First-principles data

TASK on r2SCAN geometries run on Ge (Fd-3m) with B on 0.781% of the Ge sites (3.4×10²⁰ cm⁻³), periodic array of neutral dopants, at the undoped r2SCAN lattice, no spin-orbit coupling, conduction band edge taken at L (remark: the same calculation in HSE06 missed its lab check; the band edge that is followed isn't the host's outermost in this method) finished: computed bandgap shift upon doping, measured between the host-like band edges = -0.021 eV